Calculated properties

Q: What does HSE06 (relaxed in HSE06) give for oxygen interstitial in low-density a-InGaZnO4 with a density of 4.75 g cm⁻³ (average over sites) (remark: a learned potential made the glass; not checked against measurements; a lower hop is often missed)?
A: The lowest single-hop barrier (charge -2, the spare oxide ion moves on) is 0.73 eV.

Q: What does DD-PBE0 give for an O vacancy in amorphous In-Sn oxide (In:Sn = 5:1) (mean over sites) (remark: a learned potential made the glass; not checked against measurements)?
A: The minimum single-hop barrier for vacancy migration, q = +2 is 0.70 eV.

Task: estimate the HSE06 (relaxed in HSE06) result for interstitial H in amorphous In-Nb oxide (In:Nb = 5:1) (mean over sites) (remark: a learned potential made the glass; not checked against measurements).
Answer: lowest one-hop O–O proton transfer barrier, q = +1 0.66 eV

Q: What does HISS give for the O-site Cl dopant in amorphous InGaZnO (In/Ga/Zn = 3/1/1) (average over sites) (remark: a learned potential made the glass; not checked against measurements; a lower hop is often missed; one hop doesn't show how mobile it is)?
A: The minimum migration barrier for a single Cl hop in the +1 charge state is 1.79 eV.